When a complex of an O monovacancy and Al incorporated on the Hf sublattice (VO–AlHf) in ferroelectric orthorhombic HfO$_2$ (charge 0, spin 1/2, on the O site with 4 Hf at a mean 2.18 Å, about C1 symmetry, nucleus: Hf with 6 O at 2.03 to 2.25 Å, 3.42 Å from the atom with the most spin) is calculated with HSE (remark: hardly checked against measurements for such a metal; the electron may be partly the host's own; the orbital term is left out, and may be large; the isotropic part lacks core polarization), the isotropic ¹⁷⁷Hf hyperfine coupling a is 23.5 MHz and the axial ¹⁷⁷Hf hyperfine coupling b (A∥ = a + 2b) is 7.07 MHz.